Calculated properties

Formula, Case, Functional, Remark, "Specific surface energy (mean of both faces, relative to the crystal and free HF at 0 K) [J m⁻²]", E − E_ref (ref.: bulk monoclinic P21/c with isolated HF at 0 K) [meV per cation], Bulk energy of the parent phase with respect to monoclinic P21/c bulk [meV per cation], "Energy of adsorption on the initially bare film, per HF (negative when energetically favoured) [eV]"
free-standing (010) slab of polar orthorhombic (Pca21) HfO2 with 6 cation layers, "polar axis c, with 1 HF taken up on each face per 26 Å² cell", r²SCAN on r²SCAN+rVV10 geometries, not checked against measurements, 0.56, 216.0, 61.7, -2.492